## Pb₂BaTe₃ [P3̄m1]
AM05 results
directional harmonic mean hole mass ⟨1/mh*⟩⁻¹: 0.271 m_0

## Hg₃MgS₄ [I4̄2m]
LDA results
theoretical min. direct gap: 0.223 eV